DFT results

Q: What does r²SCAN+rVV10 on rescaled r²SCAN geometries give for an interstitial boron atom (B_i) in cubic trimolybdenum silicide (No. 223) (other low-energy B position, 5 Mo + 2 Si coordination, distance to nearest ideal Mo site 1.51 Å) (remark: not checked against measurements)?
A: The E − E_ref (no ZPE, ref. = most stable site in r2SCAN, with B adjacent to 1 Si + 4 Mo) is 0.07 eV.

Q: What does r²SCAN+rVV10 give for BCl3 adsorbed on bare Nb(110) (coverage 0.81 per nm², intact) (remark: at best metastable, as a reacted form is lower in r2SCAN+rVV10)?
A: The sum of the net atomic Bader charges over the adsorbate is -1.15 e and the adsorption-induced work function change is -0.29 eV.

Q: What does PBEsol on r²SCAN geometries give for an O vacancy (4.1 Å into the monoclinic HfO2(010) from the electrode's outer plane; nearest its centre are O at 0.2 Å, Hf at 2.0 Å and Hf at 2.0 Å) in a stack of TiN(001)/monoclinic HfO2(010)/TiN(001) capacitor with excess oxygen (7.5 atoms/nm²) (remark: atoms' shifts narrowly missed their lab check; one small model of the interface; includes a wider rearrangement of the stack; atoms move off their sites; the defect has rebonded away from its first site; a lower structure may be missing)?
A: The initial-state O 1s binding energy shift due to the defect, for a single atom 2.6 Å from the defect centre is 0.08 eV, the initial-state O 1s binding energy shift due to the defect, for a single atom 2.8 Å from the defect centre is -0.05 eV, the initial-state O 1s binding energy shift due to the defect, for a single atom 2.9 Å from the defect centre is -0.04 eV, the defect-induced O 1s BE shift without final-state effects (one atom 3.0 Å from the defect center, lower signed value of the 2 site types there) is -0.05 eV, the defect-induced O 1s XPS binding energy shift in the initial-state approximation for the one atom of the higher-valued of 2 types located 3.0 Å from the center of the defect is 0.15 eV and the initial-state O 1s binding energy shift due to the defect, for a single atom 3.3 Å from the defect centre is -0.02 eV.

Task: estimate the DD-PBE0 on r²SCAN geometries result for amorphous Si3N4 with one added Au atom (charge 0 e, most stable site in each amorphous cell, cell-averaged) (remark: not checked against measurements; a learned potential made the glass; the guest binds to a flaw of the glass in some cells).
Answer: E_sol (ref. free Au atom) -0.38 eV

Q: What does r²SCAN+rVV10 give for a monolayer of SnSe2 atop a polar Ga2Se3 monolayer isostructural with α-In2Se3 (1×1 on 1×1 cells, the polar layer strained to fit) (remark: not checked against measurements)?
A: The magnitude of the electrostatic potential step across a lone α-In2Se3-type Ga2Se3 layer on this lattice is 1.253 V.

Q: What does r²SCAN give for Mg substituting for Co at the coincidence interface of Si-terminated CoSi2(111) with Ru(0001) (one solute atom per 0.86 nm², matched at 7:13 surface cells, rotated by 5.2°, Ru strained by 2% and 2%) (remark: not checked against measurements; an idealized interface, with no sites tried inside the Ru; the conductor would break within itself first)?
A: The free-surface segregation energy from its most stable form, off the lattice sites beside an empty Co site, in bulk CoSi2 (negative if bound) (solute on the CoSi2 fracture surface) is -2.85 eV.

Q: What does r²SCAN give for an O atom (bonded to 2 Ga and 1 Zn at 1.80 to 2.06 Å) in Ga-Zn-O in the amorphous phase (Ga:Zn at. ratio 5:1) (quenched structure 4, no defects) (remark: such values missed their lab check; a learned potential made the glass)?
A: The oxygen-17 quadrupolar coupling C_Q is 4.69 MHz and the quadrupole asymmetry parameter η is 0.67.

Q: What does r²SCAN give for potassium at the hafnium position (K_Hf) in cubic hafnium nitride (No. 225)?
A: The K Bader charge is 0.59 e, the magnetic moment on the K atom is 0 μ_B, the defect relaxation volume is 6.7 Å³ and the d_min(K-N) is 2.42 angstrom.

Q: What does DD-r²SCAN give for cobalt at the zinc position (Co_Zn) in cubic zinc telluride (energetically preferred configuration in each charge state) (remark: not checked against measurements)?
A: The charge-state -1 relaxation volume, Fermi level pinned to the valence band edge is -6.4 Å³, the relaxation volume of the defect with charge -1, electron chemical potential at the CBM is -23.3 Å³, the strain derivative of the defect formation energy, dE_f/dε, for biaxial tension in the (001) plane, q = -1, EF at the VBM is 18 meV/%, the dE_f/dε for uniaxial stress ∥ [110] (ε > 0 in tension, q = -1, EF = E_VBM, min. over orientations) is 4 meV/% and the max ∂E_form/∂ε for [110] uniaxial stress, tension positive, maximum taken over orientations, charge state q = -1, εF = VBM is 14 meV/%.

Q: What does TASK give for H interstitial near the a-Al2O3/β-Ga2O3(-201) interface (host a-Al2O3, depth from interface 2: 4.2 Å, bonded neighbors: 1 O at q = +1, 2 Al at q = -1) (remark: one site in one model; a metastable level in HSE06; its depth differs with its charge; the same calculation in HSE06 missed its lab check)?
A: The charge transition level (CTL) 0/-1 with the β-Ga2O3 VBM set to zero is 2.61 eV.

Q: What does PBEsol ΔSCF on r²SCAN+rVV10 geometries give for an O atom (bonded to C, and to 4 Mg of the surface) of intact adsorbed Mo(CO)6 on pristine MgO (100) facet (0.71 nm⁻² coverage) (remark: its lab check passed, but had no case like this; a bond of the surface opens)?
A: The binding energy Eb of the oxygen 1s level with respect to the vacuum level of the surface without adsorbates (calibrated to one measured line) is 536.18 eV and the O 1s chemical shift referenced to the substrate's own O 1s line is 2.14 eV.

Q: What does r²SCAN ΔSCF on r²SCAN+rVV10 geometries give for a C atom (in C8H13Pt; bonded to 3 C and Pt) of the adsorbed product of the step Pt(MeCp)Me3 → Pt(MeCp)Me2* + Me* on bare Rh(111) (coverage 1.01 per nm²) (remark: not checked against measurements; the product may have lower forms)?
A: The initial-state part of the C 1s shift (relative to C bonded to 3 C and Pt in gaseous Pt(MeCp)Me3, after adding the adsorbate-free surface's work function) is 1.34 eV.